DFT results

the scandium aluminum nitride Sc2AlN3 (C2/m, #12) (+1.5% [010]/[100] shear strain) was studied in PBEsol, where its strain energy equals 1.037 meV atom⁻¹ and its shear stress equals 2.158 GPa.

wurtzite ZnTe (P63mc) (+1.2% shear strain between [11-20] and [0001]) was studied in Stillinger-Weber (force field), where its strain energy equals 0.236 meV atom⁻¹ and its shear stress equals 0.223 GPa.

the sodium scandium bismuth oxide NaScBi2O6 (R3, #146) ((0001) plane strained biaxially by -1.5%) was studied in MACE-MPA-0 (machine-learned potential), where its strain energy equals 4.169 meV atom⁻¹ and its average in-plane stress (tensile positive) equals -3.092 GPa.

Within r²SCAN+rVV10, β-Si3N4 (P63/m) (+1.5% biaxial strain in the (0001) plane) is found to have a strain energy of 8.215 meV atom⁻¹ and an average in-plane stress (tensile positive) of 8.664 GPa.

Within PBEsol, CaGe4O9 (C2, #5) ((010) plane strained biaxially by +1%) is found to have a strain energy of 1.476 meV atom⁻¹ and an average in-plane stress (tensile positive) of 1.929 GPa.

Within r²SCAN+SOC, orthorhombic Cu3Ge ((001) plane strained biaxially by +1.5%) (remark: doubtful) is found to have a strain energy of 2.892 meV atom⁻¹.

the barium lead lutetium oxide BaPbLu4O8 (Amm2, #38) ((001) plane strained biaxially by +3%) was studied in CHGNet 0.3.0 (machine-learned potential), where its strain energy equals 13.41 meV atom⁻¹ and its average in-plane stress (tensile positive) equals 4.597 GPa.

cubic CdS (F-43m, #216) (uniaxial [111] strain of -0.75%) was studied in vdW-DF2, where its strain energy equals 0.337 meV atom⁻¹ and its uniaxial stress (tension positive) equals -0.411 GPa.

Within SevenNet-0 (machine-learned potential), ordered Mg0.5Hg0.5O (R-3m, #166) (uniaxial [0001] strain of -1.2%) is found to have a strain energy of 2.327 meV atom⁻¹ and a uniaxial stress (tension positive) of -4.413 GPa.

ordered CdS0.6Te0.4 (I-4m2, #119) (uniaxial [001] strain of -1.5%) was studied in optB88-vdW, where its strain energy equals 0.420 meV atom⁻¹ and its uniaxial stress (tension positive) equals -0.284 GPa.

Within r2SCAN, the barium palladium oxide BaPdO3 (P63mc, #186) (uniaxial [11-20] strain of +2.4%) is found to have a strain energy of 2.727 meV atom⁻¹ and a uniaxial stress (tension positive) of 2.356 GPa.

wurtzite BeO ((10-10) plane strained biaxially by +1%) was studied in r2SCAN, where its strain energy equals 2.184 meV atom⁻¹ and its average in-plane stress (tensile positive) equals 5.037 GPa.

MgInGaO4 (R3m) (-3% biaxial strain in the (0001) plane) was studied in r2SCAN, where its strain energy equals 21.32 meV atom⁻¹ and its average in-plane stress (tensile positive) equals -10.02 GPa.

Within PET-OMat-S (machine-learned potential), monoclinic Ga2S3 (Cc, #9) (uniaxial [010] strain of -0.5%) is found to have a strain energy of 0.081 meV atom⁻¹ and a uniaxial stress (tension positive) of -0.215 GPa.

the sodium indium gallium oxide Na3In2GaO6 (P-31m, #162) (uniaxial [0001] strain of +2%) was studied in r²SCAN+rVV10+SOC, where its strain energy equals 3.270 meV atom⁻¹ and its uniaxial stress (tension positive) equals 4.372 GPa.

In5GaP4Sb2 (C222) (-0.5% uniaxial strain along [010]) was studied in LDA, where its strain energy equals 0.097 meV atom⁻¹ and its uniaxial stress (tension positive) equals -0.257 GPa.

Within r2SCAN, the sodium silver lithium antimonide NaAgLiSb (P63mc, #186) (+1% biaxial strain parallel to (0001), zero out-of-plane strain) is found to have a strain energy of 1.236 meV atom⁻¹ and an average in-plane stress (tensile positive) of 0.878 GPa.

ordered Cd0.5Zn0.5Se (R3m, #160) (+2% biaxial strain parallel to (0001), zero out-of-plane strain) was studied in Stillinger-Weber (force field), where its strain energy equals 9.377 meV atom⁻¹ and its average in-plane stress (tensile positive) equals 2.907 GPa.

4H-ZnS (P63mc, #186) ([11-20] axis strained by +2%, remaining dimensions unchanged) was studied in PBEsol, where its strain energy equals 2.982 meV atom⁻¹ and its uniaxial stress (tension positive) equals 2.453 GPa.

Ga7AlS8 (P3m1) (+1% uniaxial strain along [11-20]) was studied in BEEF-vdW, where its strain energy equals 0.563 meV atom⁻¹ and its uniaxial stress (tension positive) equals 0.922 GPa.

La4S2TeSeH4 (C2/m, #12) ((001) plane strained biaxially by +2.4%) was studied in PBEsol, where its strain energy equals 10.87 meV atom⁻¹ and its average in-plane stress (tensile positive) equals 3.681 GPa.

hexagonal GaN (+4.5% [11-20]/[1-100] shear strain) was studied in GFN1-xTB (tight binding), where its strain energy equals 4.527 meV atom⁻¹ and its shear stress equals 2.480 GPa.

wurtzite MgSe ((10-10) plane strained biaxially by -3%) was studied in r²SCAN+rVV10, where its strain energy equals 10.51 meV atom⁻¹ and its average in-plane stress (tensile positive) equals -2.115 GPa.

Within r²SCAN+D3(BJ), SeO2 (Pmc21, #26) ([010] axis strained by +3%, remaining dimensions unchanged) is found to have a strain energy of 1.745 meV atom⁻¹ and a uniaxial stress (tension positive) of 1.243 GPa.

intermetallic Rh2In2Sn (P-3m1, #164) (+3% biaxial strain parallel to (0001), zero out-of-plane strain) was studied in SevenNet-l3i5 (machine-learned potential), where its strain energy equals 24.86 meV atom⁻¹ and its average in-plane stress (tensile positive) equals 6.200 GPa.

Within MACE-MPA-0 (machine-learned potential), HfNbSi2C4 (P3m1, #156) (-2.25% biaxial strain parallel to (0001), zero out-of-plane strain) is found to have a strain energy of 14.98 meV atom⁻¹ and an average in-plane stress (tensile positive) of -8.681 GPa.

Within PET-OMAD-S (machine-learned potential), ordered In0.5Ga0.25Al0.25P0.75Sb0.25 (Cm, #8) ((001) plane strained biaxially by -1%) is found to have a strain energy of 1.410 meV atom⁻¹ and an average in-plane stress (tensile positive) of -0.910 GPa.

Al4CO4 (Cmc21) (+1% biaxial strain in the (001) plane, other dimensions held) was studied in PBEsol, where its strain energy equals 2.429 meV atom⁻¹ and its average in-plane stress (tensile positive) equals 3.064 GPa.

Within PBEsol, intermetallic In8SnPb (C2/m, #12) ((010) plane strained biaxially by -2.4%) (remark: doubtful: the k-mesh, or the interpolation on it, may be too coarse) is found to have a strain energy of 4.083 meV atom⁻¹.

rock-salt ZnO (Fm-3m, #225) (uniaxial [001] strain of +1.5%) was studied in PET-MAD-S 1.6 (machine-learned potential), where its strain energy equals 0.981 meV atom⁻¹ and its uniaxial stress (tension positive) equals 2.071 GPa.

Within r2SCAN, ordered AlP0.25As0.75 (P-4m2, #115) ((001) plane strained biaxially by +3%) is found to have a strain energy of 14.67 meV atom⁻¹ and an average in-plane stress (tensile positive) of 3.419 GPa.

NaCl-type BaO ((001) plane strained biaxially by +1%) was studied in LDA, where its strain energy equals 2.008 meV atom⁻¹ and its average in-plane stress (tensile positive) equals 1.655 GPa.